Simulation summary

Compound	Symmetry	System	Theory	Mean distance to the closest neighbouring atom [angstrom]	Vertical distance between the top and bottom atoms [angstrom]	Lattice constant a [angstrom]
GaTlGe2Te2	No. 160	isolated sheet, number of layers: 1	PBE+D3(BJ)	2.613	8.714	4.156